{"formula": "KMo₃O₈", "sg": "C2/c, No. 15", "xc": "r2SCAN+U", "energy lowering from the most stable collinear to a spiral spin structure [meV per magnetic atom]": 0.4}
{"formula": "LiLuScTaO₆", "sg": "Pc, No. 7", "xc": "DFT-r2SCAN", "incompressibility [GPa]": 150}
{"formula": "Hf2SnO6", "sg": "P21/c", "xc": "r2SCAN+rVV10", "atomic volume [Å^3/atom]": 12}
{"formula": "Ag₃Ge₂", "sg": "P-6m2, No. 187", "xc": "DFT-r2SCAN", "net magnetization [μ_B/atom]": 0.0}
{"formula": "ZrTaNb4Mn9Sn5", "sg": "I-4", "xc": "DFT-r2SCAN", "shear modulus of elasticity [GPa]": 42, "modulus of elasticity in tension [GPa]": 112}
{"formula": "GeRu2O7", "sg": "Fmmm", "xc": "r2SCAN+rVV10", "net magnetization [μ_B/atom]": 0.0}
{"formula": "Mg₂TeSe", "sg": "P-4m2, No. 115", "xc": "r2SCAN+rVV10", "incompressibility [GPa]": 44}
{"formula": "orthorhombic CrB", "case": "double counting: fixed, bands: r2scan, kelvin: 600", "xc": "r2SCAN+DMFT at 600 K with a fixed double counting", "magnetic-ion PDOS normalized to the total DOS at the poorer DMFT gap edge (0 when the gap is absent or determined by a wide band) [%]": 0.00}
{"formula": "In₃SbS₄", "sg": "P1, No. 1", "case": "no spin", "xc": "r2SCAN+rVV10", "atomic volume [Å^3/atom]": 23}
{"formula": "ZrRuB2", "sg": "Pnma", "xc": "DFT-r2SCAN", "shear modulus of elasticity [GPa]": 136.1, "modulus of elasticity in tension [GPa]": 344}
{"formula": "Hf₂Ni₅N", "sg": "P-3, No. 147", "xc": "DFT-r2SCAN", "calculated density [g/cm3]": 11.18, "signed distance to the hull of all other phases (positive above) [meV per atom]": 214, "crystal binding energy relative to isolated atoms [eV atom⁻¹]": 5.62, "density of states at the Fermi energy [per eV per atom]": 0.67}
{"formula": "Cu₂MoTe₅", "sg": "P2, No. 3", "xc": "r2SCAN+rVV10", "ΔHf [eV atom⁻¹]": -0.1}
{"formula": "K₂Na₄PI₃", "sg": "P-3m1, No. 164", "xc": "diffusion Monte Carlo on cohesion (with LDA's fixed nodes)", "diffusion Monte Carlo cohesive energy [eV atom⁻¹]": 2.53}
{"formula": "TaVSbTe₆", "sg": "P3, No. 143", "xc": "r2SCAN+rVV10", "remark": "the magnetic order is undecided", "max. atomic moment [μB]": 1.64, "saturation magnetization [T]": 0.03, "unsigned degree of spin polarisation at EF [%]": 10, "ferromagnetic stabilization energy relative to the lowest competing magnetic order [meV per magnetic atom]": -3}
{"formula": "ScTi4Mn2", "sg": "I4/mmm", "case": "(103) surface", "xc": "DFT-PBEsol", "workfunction [eV]": 3.8}
{"formula": "VSI", "sg": "P21/m", "case": "(001) surface", "xc": "r2SCAN+rVV10", "ionization potential (IP) [eV]": 5.4}
{"formula": "CeAgSe₂", "sg": "I4₁md, No. 109", "xc": "DFT-HSE06", "theoretical Eg (direct) [eV]": 1.50}
{"formula": "TaVGe2", "sg": "P21/m", "xc": "DFT-r2SCAN", "net magnetization [μ_B/atom]": 0.0}
{"formula": "Fe₆Pd", "sg": "Pmmm, No. 47", "xc": "DFT-r2SCAN", "net magnetization [μ_B/atom]": 2.5}
{"formula": "Sr₂Sc₂O₅", "sg": "Pnma, No. 62", "xc": "DFT-r2SCAN", "theoretical band gap [eV]": 3.4}
{"formula": "GaAsSe", "sg": "Pm, No. 6", "xc": "DFT-r2SCAN", "atomic volume [Å^3/atom]": 26}
{"formula": "SiO₂", "sg": "P2/m, No. 10", "xc": "DFT-r2SCAN", "shear modulus of elasticity [GPa]": 134, "modulus of elasticity in tension [GPa]": 334, "measured": "SiO2 (amorphous, fused quartz): Young's modulus 73 GPa; SiO2 (amorphous, fused silica): shear modulus 31.2 GPa (listed as c44 of the isotropic solid)"}
{"formula": "CaPt₃P₂F₂", "sg": "Pc, No. 7", "xc": "DFT-r2SCAN", "calculated density [g/cm3]": 9.61, "signed distance to the hull of all other phases (positive above) [meV per atom]": 351, "crystal binding energy relative to isolated atoms [eV atom⁻¹]": 5.04, "density of states at the Fermi energy [per eV per atom]": 0.36}
{"formula": "Th2Fe3Pd15", "sg": "P4/mmm", "xc": "DFT-r2SCAN", "ΔHf [eV atom⁻¹]": -0.5}
{"formula": "YZrCo₄", "sg": "F-43m, No. 216", "xc": "DFT-PBEsol", "calculated density [g/cm3]": 8.42, "signed distance to the hull of all other phases (positive above) [meV per atom]": 27, "density of states at the Fermi energy [per eV per atom]": 1.03}
{"formula": "ScBrCl", "sg": "P6₃mc, No. 186", "xc": "r2SCAN+rVV10", "remark": "the magnetic order is undecided", "net magnetization [μ_B/atom]": 0.0}
{"formula": "Ba4Bi2Te", "sg": "I-42d", "case": "(001) surface", "xc": "DFT-r2SCAN", "remark": "may be polar", "surface formation energy [J/m²]": 0.5}
{"formula": "InMo₃N₅", "sg": "Pmm2, No. 25", "xc": "DFT-r2SCAN", "max. atomic moment [μB]": 0.16, "saturation magnetization [T]": 0.01, "unsigned degree of spin polarisation at EF [%]": 24, "ferromagnetic stabilization energy relative to the lowest competing magnetic order [meV per magnetic atom]": -5}
{"formula": "AuInMoS₄", "sg": "Pc, No. 7", "xc": "r2SCAN+rVV10", "net magnetization [μ_B/atom]": 0.0}
{"formula": "Ca₅Fe₆O₁₄(01-15) surface", "sg": "R-3, No. 148", "xc": "DFT-r2SCAN", "surface formation energy [J/m²]": 1.0}
{"formula": "WOCl3", "sg": "P-421m", "xc": "r2SCAN+U+rVV10", "atomic volume [Å^3/atom]": 22}
{"formula": "CoMoN₂", "sg": "P6₃/mmc, No. 194", "case": "no spin", "xc": "DFT-r2SCAN", "calculated density [g/cm3]": 8.48, "crystal binding energy relative to isolated atoms [eV atom⁻¹]": 5.23, "density of states at the Fermi energy [per eV per atom]": 0.483}